Calculated properties

Q: What does detailed balance with unit sticking on r2SCAN+rVV10//rev-vdW-DF2 give for AlCl adsorbed on Al/Sc-terminated Al3Sc(111) (remark: the same calculation in rev-vdW-DF2 missed its lab check on binding energies)?
A: The log10 of the desorption rate constant in s⁻¹ at 200 °C is -10.4, the log10 of the desorption rate constant in s⁻¹ at 300 °C is -5.9 and the log10 of the desorption rate constant in s⁻¹ at 400 °C is -2.7.

Q: What does ωB97M-V//ωB97X-D3(BJ) give for gaseous Ru(CO)2⁻ (anion of: dicarbonylruthenium)?
A: The spin multiplicity of the ground state is 2.

Task: estimate the r2SCAN+rVV10 result for tetragonal (P4mm) KNbO<sub>3</sub>(001) sandwiched between SrO-terminated SrIrO<sub>3</sub>(001) electrodes under short-circuit conditions (17 cation planes thick, ending in NbO2, cubic perovskite SrIrO3 strained to fit the film, abrupt single-domain model, at the interface that the polarization points toward) (remark: not checked against measurements).
Answer: density of atomic contacts across the interface between film-side Nb and electrode-side Sr 25.4 per nm², smallest interatomic separation between film-side Nb and electrode-side Sr 3.52 Å, mean contact distance between the film's niobium and the electrode's strontium atoms 3.52 Å, density of atomic contacts across the interface between film-side K and electrode-side Sr 6.3 per nm², smallest interatomic separation between film-side K and electrode-side Sr 4.15 Å and mean contact distance between the film's potassium and the electrode's strontium atoms 4.15 Å

Q: What does B2GP-PLYP-D3(BJ)//ωB97X-D3(BJ) give for gaseous NsBu2 (name: di-sec-butylaminyl radical) (remark: not checked against measurements)?
A: The ionisation energy (vertical) is 8.63 eV, the adiabatic ionization potential with rearrangement of the cation is 4.49 eV, the vertical electron affinity EA_v is 0.53 eV and the vertical electron detachment energy of the anion is 0.94 eV.

Q: What does LDA give for HfO<sub>2</sub>:Ba (Pca2₁, 3.12% cation-site substitution, 1.56% of O sites vacant for charge balance) (ε = -3% (biaxial), (111) film, Hf<sub>31</sub>BaO<sub>63</sub> SQS supercell, uniform P reversal, oxygen moving across the cation planes via a Pbcm structure) (remark: the same calculation in r2SCAN+rVV10 missed its lab check; real films switch at far lower fields)?
A: The intrinsic coercive field from the maximum slope of the switching path, forward is 17.9 MV/cm and the intrinsic coercive field from the maximum slope of the switching path, backward is 21.7 MV/cm.

Task: estimate the ωB97M-V//ωB97X-D3(BJ) result for the gas-phase dissociation MoCp2H⁻ → MoCpH + Cp⁻ (remark: not checked against measurements; a ground state's spin is unsure).
Answer: energy change on dissociation at 0 K 3.73 eV

Q: What does transition-state theory on rev-vdW-DF2//r2SCAN+rVV10 give for MoO2Br2 adsorbed on amorphous TiO<sub>2</sub> surface with an OH density of 4.1 nm⁻² (1.46 nm² supercell) (remark: not checked against measurements; one patch of a glass that a learned potential made)?
A: The E<sub>a</sub>(molecular desorption, 250 °C) in the Arrhenius rate law is 0.89 eV, the base-10 logarithm of the rate constant for desorption of the intact molecule in s⁻¹ at 150 °C is 7.9, the base-10 logarithm of the rate constant for desorption of the intact molecule in s⁻¹ at 250 °C is 10.0, the base-10 logarithm of the rate constant for desorption of the intact molecule in s⁻¹ at 350 °C is 11.3 and the base-10 logarithm of the rate constant for desorption of the intact molecule in s⁻¹ at 450 °C is 12.3.

Q: What does RPBE//rev-vdW-DF2 give for Ni(CH2CHCH2)Cp adsorbed on Al/Ni-terminated NiAl(110) precovered with 12.8 Al per nm² (surface cell area 0.94 nm²) (remark: the same calculation in rev-vdW-DF2 missed its lab check on clean surfaces)?
A: The formation energy (against Ni(CH2CHCH2)Cp(g)) is 0.03 eV.